Simulation summary

crystal, symmetry, method, remark, reciprocal of the direction-averaged inverse hole effective mass [m₀]
ordered CaGa₂Se₁.₅S₂.₅, Pm, r²SCAN, doubtful, 0.735
VRbOBr₄, C2, SOGGA, doubtful, 3.990
ordered RbCd₀.₅Zn₀.₅F₃, Fm3̄m, PBEsol, doubtful, 1.036
Cs₂SeN₂, R3̄m, MS-PBEl, -, 2.188